DFT results

When Hf3Sr2O8 (C2/m) is calculated with HSE06 hybrid DFT, the high-frequency dielectric constant is 3.36, the refractive index is 1.83, the linear birefringence is 0.148, the electronic zero-frequency reflectivity R(0) is 0.087 and the α_e is 20.7 Å³ per formula unit.
When melilite-type CoSr2Ge2O7 is calculated with HSE06 hybrid DFT, the high-frequency dielectric constant is 2.98, the refractive index is 1.73, the linear birefringence is 0.013, the electronic zero-frequency reflectivity R(0) is 0.071 and the α_e is 16.9 Å³ per formula unit.
We ran r2SCAN meta-GGA on Al6MgO10 (Cm) and found that its high-frequency dielectric constant is 2.95, its ionic permittivity is 5.41, its refractive index is 1.72, its linear birefringence is 0.004, its electronic zero-frequency reflectivity R(0) is 0.070 and its α_e is 14.9 Å³ per formula unit. In experiments on Al6MgO10 (spinel, Fd-3m), the refractive index is 1.7266 (at 589 nm, synthetic, MgO.3Al2O3).
When alpha-Pb3V2O8 (C2) is calculated with HSE06 hybrid DFT, the high-frequency dielectric constant is 4.74, the refractive index is 2.18, the linear birefringence is 0.158, the electronic zero-frequency reflectivity R(0) is 0.137 and the α_e is 26.3 Å³ per formula unit.
When Sn2Mg2BaO7 (I4/mmm) is calculated with HSE06 hybrid DFT, the high-frequency dielectric constant is 3.68, the refractive index is 1.92, the linear birefringence is 0.026, the electronic zero-frequency reflectivity R(0) is 0.099 and the α_e is 16.7 Å³ per formula unit.
When Li2Cu5Si4O14 (P-1) is calculated with r2SCAN and HSE06, the high-frequency dielectric constant is 3.20, the ionic permittivity is 4.05, the refractive index is 1.79, the linear birefringence is 0.151, the electronic zero-frequency reflectivity R(0) is 0.080 and the α_e is 27.3 Å³ per formula unit.
We ran r2SCAN and PBEsol on Bi2GdO4I (P4/mmm) and found that its high-frequency dielectric constant is 6.84, its ionic permittivity is 20.8, its refractive index is 2.62, its linear birefringence is 0.226, its electronic zero-frequency reflectivity R(0) is 0.200 and its α_e is 23.7 Å³ per formula unit.
When MnNa2Cl4 (Pbam) is calculated with r2SCAN+U and HSE06, the high-frequency dielectric constant is 2.72, the ionic permittivity is 4.83, the refractive index is 1.65, the linear birefringence is 0.041, the electronic zero-frequency reflectivity R(0) is 0.060 and the α_e is 13.8 Å³ per formula unit.
We ran HSE06 hybrid DFT on lead cobalt tungstate (C2/m) and found that its high-frequency dielectric constant is 6.00, its refractive index is 2.45, its linear birefringence is 0.066, its electronic zero-frequency reflectivity R(0) is 0.177 and its α_e is 19.1 Å³ per formula unit.
We ran r2SCAN+U+rVV10 and HSE06 on W2OF8 (P1) and found that its high-frequency dielectric constant is 3.03, its ionic permittivity is 3.61, its refractive index is 1.74, its linear birefringence is 0.512, its electronic zero-frequency reflectivity R(0) is 0.073 and its α_e is 14.0 Å³ per formula unit.
When CaFe2O4-type calcium gallate is calculated with r2SCAN meta-GGA, the high-frequency dielectric constant is 3.96, the ionic permittivity is 10.4, the refractive index is 1.99, the linear birefringence is 0.035, the electronic zero-frequency reflectivity R(0) is 0.110 and the α_e is 8.52 Å³ per formula unit. When CaGa2O4 (phase not stated) is measured, the refractive index is 1.778 (at 589 nm, greatest principal value).
When BiMg2CrO6 (Cmcm) is calculated with HSE06 hybrid DFT, the high-frequency dielectric constant is 3.69, the refractive index is 1.92, the linear birefringence is 0.161, the electronic zero-frequency reflectivity R(0) is 0.099 and the α_e is 14.9 Å³ per formula unit.
We ran r2SCAN meta-GGA on Nb2Ru3Si2 (R3m) and found that its high-frequency dielectric constant is 26.3, its ionic permittivity is 27.9, its refractive index is 5.13, its linear birefringence is 0.121, its electronic zero-frequency reflectivity R(0) is 0.454 and its α_e is 22.9 Å³ per formula unit.
We ran HSE06 hybrid DFT on alpha-stannous fluoride (C2/c) and found that its high-frequency dielectric constant is 3.34, its refractive index is 1.83, its linear birefringence is 0.083, its electronic zero-frequency reflectivity R(0) is 0.086 and its α_e is 5.52 Å³ per formula unit.
When NbRbB2O6 (Pmn21) is calculated with HSE06 hybrid DFT, the high-frequency dielectric constant is 3.02, the refractive index is 1.74, the linear birefringence is 0.041, the electronic zero-frequency reflectivity R(0) is 0.073 and the α_e is 13.5 Å³ per formula unit. In experiments on NbRbB2O6 (phase not stated), the refractive index is 1.757 (at 589 nm, least principal value).
When CdMg2Se3 (Cc) is calculated with HSE06 hybrid DFT, the high-frequency dielectric constant is 4.74, the refractive index is 2.18, the linear birefringence is 0.006, the electronic zero-frequency reflectivity R(0) is 0.137 and the α_e is 21.3 Å³ per formula unit.
We ran HSE06 hybrid DFT on Pd3TlO4 (Fm-3m) and found that its high-frequency dielectric constant is 7.90, its refractive index is 2.81, its linear birefringence is 0.000, its electronic zero-frequency reflectivity R(0) is 0.226 and its α_e is 18.5 Å³ per formula unit.
When lutetium hafnate (C2/m) is calculated with HSE06 hybrid DFT, the high-frequency dielectric constant is 3.29, the refractive index is 1.81, the linear birefringence is 0.060, the electronic zero-frequency reflectivity R(0) is 0.084 and the α_e is 17.7 Å³ per formula unit.
When MnRb2Se2 (Ibam) is calculated with HSE06 hybrid DFT, the high-frequency dielectric constant is 3.79, the refractive index is 1.95, the linear birefringence is 0.155, the electronic zero-frequency reflectivity R(0) is 0.103 and the α_e is 18.5 Å³ per formula unit.
When rhenium tribromide (R-3m) is calculated with r2SCAN and r2SCAN+rVV10, the high-frequency dielectric constant is 4.97, the ionic permittivity is 0.59, the refractive index is 2.23, the linear birefringence is 0.174, the electronic zero-frequency reflectivity R(0) is 0.145 and the α_e is 16.2 Å³ per formula unit.
We ran HSE06 hybrid DFT on Zn2CuTeO6 (P21/c) and found that its high-frequency dielectric constant is 4.18, its refractive index is 2.04, its linear birefringence is 0.098, its electronic zero-frequency reflectivity R(0) is 0.118 and its α_e is 13.2 Å³ per formula unit.
We ran HSE06 hybrid DFT on Ba2TeO5 (C2) and found that its high-frequency dielectric constant is 2.86, its refractive index is 1.69, its linear birefringence is 0.067, its electronic zero-frequency reflectivity R(0) is 0.066 and its α_e is 14.9 Å³ per formula unit.
We ran HSE06 hybrid DFT on SnZn2Se4 (I-4) and found that its high-frequency dielectric constant is 6.81, its refractive index is 2.61, its linear birefringence is 0.006, its electronic zero-frequency reflectivity R(0) is 0.199 and its α_e is 27.6 Å³ per formula unit.
When BiAsO4 (I41/a) is calculated with HSE06 hybrid DFT, the high-frequency dielectric constant is 4.70, the refractive index is 2.17, the linear birefringence is 0.035, the electronic zero-frequency reflectivity R(0) is 0.136 and the α_e is 10.0 Å³ per formula unit. Experiment gives BiAsO4 (I41/a) a refractive index of 2.2 (tetrarooseveltite, scheelite type, at 589 nm, mean index).